First-principles data

Within G0W0 from r2SCAN, with spin-orbit coupling where it matters, at 300 K, Sr7PbTa16O48 in Cm (start: r²SCAN, carriers: holes) is found to have a DOS mass of holes mdh from G0W0 quasiparticle bands of 11.02 m0. Within G0W0 from HSE06, with spin-orbit coupling where it matters, at 300 K, C7Mg16Si in Fm-3m, #225 (start: HSE06, carriers: holes) is found to have a DOS mass of holes mdh from G0W0 quasiparticle bands of 1.41 m0.